r2SCAN meta-GGA gives the point defect Pb_{Ag} in Zr2Ag [I4/mmm] (on 1 of 9 sublattice sites) a substitution energy of -0.16 eV.
MACE-MPA-0+D3(BJ) (machine-learned potential) predicts that a neutral Sn-on-Hg antisite in Cu2HgSnS2Se2 [C2] (32-atom cell, from the pure elements) has an E_form of 0.15 eV.
vdW-DF-cx predicts that a (001) surface slab of Fe2AgS3 (t ≈ 11 Å, outermost S atoms replaced with Se) (remark: doubtful) has a DOS near EF (about ±0.2 eV) of 0.715 states/eV per atom, a near-EF spin polarization of -1.40 % and a largest single-site spin moment (m_max) of 2.375 μ_B.
r2SCAN+rVV10 gives Hf2ZrPd4As4 [I-42m] a harmonic average of the effective mass of holes over crystal directions of 0.269 m₀.
r2SCAN+SOC predicts that the neutral point defect Ag_{Ga} (site 1 of 3) in Sr3Ag2Ga7 [C2/m] (36-atom host supercell) has a DOS near EF (about ±0.4 eV) of 0.380 states/eV per atom.
r2SCAN+rVV10 predicts that CsMoO3 [P21/m] (remark: doubtful: it includes the strain energy of another functional's geometry) has a formation energy of -2.21 eV/atom.
DFT (PBEsol) predicts that Sc6S5 [C2/m] has a bulk modulus of 97 GPa.
r2SCAN meta-GGA gives the (001) surface of Cr2Ta2C3 [C2/m] (9.7 Å film) a net magnetization of 0.61 μB/atom.
HSE06 hybrid DFT predicts that a (010) slab of GaAlAsSb [Pmm2] (6.3 Å slab) has an ionisation energy of 5.13 eV.
r2SCAN meta-GGA gives Li2GeO3 [Imm2] a lattice parameter a of 3.011 Å, a unit-cell parameter b of 9.452 Å, a c of 4.398 Å, a mass density of 3.569 g/cm3, an average distance from each atom to its closest neighbor of 1.802 Å and a mean bond length at the O site for 4-fold coordination of 1.898 Å. Experimentally, Li2GeO3 (Cmc21) has a density of 3.53 g/cm³ (294 K).
revTPSS predicts that the point defect Cd_{Al} in V3Al2C [P4132] (on 1 of 8 sublattice sites) has a DOS near EF (about ±0.4 eV) of 0.518 states/eV per atom.
r2SCAN+SOC predicts that LaAl [Cmcm] has a DOS near EF (about ±0.4 eV) of 0.600 states/eV per atom.
HSE06 hybrid DFT predicts that Ca2LaSbO6 [P21/c] has a lattice parameter a of 5.671 Å, a unit-cell parameter b of 5.967 Å, a c of 9.992 Å, a mass density of 5.194 g/cm3, an average distance from each atom to its closest neighbor of 2.095 Å and a conventional unit cell angle β of 124.3 °.
TPSS predicts that the point defect Mg_{Pb} in pyrite-type lead dioxide [Pa-3] (x_Mg = 25%) has a net μ_spin per cell of 2.016 μ_B and a largest single-site spin moment (m_max) of 0.283 μ_B.
DFT (PBEsol) gives the neutral point defect V_{As} (site 4 of 4) in In7N2PAs4 [Imm2] (28-atom host supercell) a calculated highest occupied to lowest unoccupied eigenvalue gap of 0.000 eV.
r2SCAN meta-GGA gives a sheet of MgBi2Te4 an ionisation energy of 5.43 eV.
PET-MAD-S 1.6 (machine-learned potential) gives the point defect W_{Mo} in MoAl12 [Im-3] (on 1 of 4 sublattice sites) a substitution energy of 0.41 eV.
r2SCAN meta-GGA gives the point defect Mo_{Ta} in TaNbAl2 [P4/mmm] (on 1 of 8 sublattice sites) a substitution energy of 0.36 eV.
DFT (PBEsol) predicts that HfZr6In [P-6m2] has a DOS near EF (about ±0.4 eV) of 0.994 states/eV per atom.
r2SCAN+rVV10 gives Hf4NbCN4 [Cm] a DOS near EF (about ±0.4 eV) of 0.313 states/eV per atom.
HISS+SOC predicts that SrAu2AgZn2 [P-3m1] has a calculated electronic band gap of 0.00 eV.
r2SCAN meta-GGA gives In substituting for Sb in AuSb [Pnma] (1 in 16) a DOS near EF (about ±0.4 eV) of 0.359 states/eV per atom.
DFT (PBEsol) gives the neutral point defect Pt_{Pd} (site 1 of 2) in CrPtPd6 [P4/mmm] (32-atom host supercell) a DOS near EF (about ±0.4 eV) of 1.351 states/eV per atom, a near-EF spin polarization of 29.90 % and a largest single-site spin moment (m_max) of 2.657 μ_B.
HSE06 hybrid DFT gives La8Sb3As2S3 [C2/m] a DOS near EF (about ±0.4 eV) of 0.301 states/eV per atom, a Hill shear modulus of 40.24 GPa, an E_VRH of 100.6 GPa, an E_mix (ref. La8As5S3 and La8Sb5S3, both R-3m) of 30.69 meV/atom, a Poisson's ratio (Voigt–Reuss–Hill average) of 0.250 and a longitudinal acoustic velocity (polycrystalline average) of 4.501 km s⁻¹.
HSE06 hybrid DFT gives the neutral point defect V_{Ti} in Mg2Ti3AlS8 [R-3m] (28-atom supercell, referenced to the pure elements) (remark: doubtful: it includes the strain energy of another functional's geometry) an E_form of 5.88 eV.
SevenNet-l3i5+D3(BJ) (machine-learned potential) gives HfSe5 [Cmcm] a formation energy of -0.63 eV/atom.
HISS predicts that a (101) film of SrNi4Sn2 (about 8 Å thick, with Cu for the outermost Ni) has a vacuum work function of 3.62 eV.
r2SCAN meta-GGA predicts that Ag2Sb2Se5S [Cm] has a DOS near EF (about ±0.4 eV) of 0.414 states/eV per atom and an E_mix (ref. AgSbSe3 and AgSbS3, both C2/m) of 1.496 meV/atom.
DFT (PBEsol) gives the (10-10) surface of Ca3AuIn3Ge2 [P-62m] (12.7 Å film) a vacuum work function of 3.21 eV.
DFT (PBEsol) predicts that a (100) slab of CsRbBr2F2 [I4mm] (8.3 Å slab) has an ionisation energy of 4.56 eV.
r2SCAN+rVV10 gives Co5NiCu [R3m] a DOS near EF (about ±0.2 eV) of 0.804 states/eV per atom, a near-EF spin polarization of -67.30 % and a largest single-site spin moment (m_max) of 1.953 μ_B.
MS-PBEl predicts that a (10-11) slab of CaMg3 [P63/mmc] (15.7 Å slab) has a vacuum work function of 3.38 eV.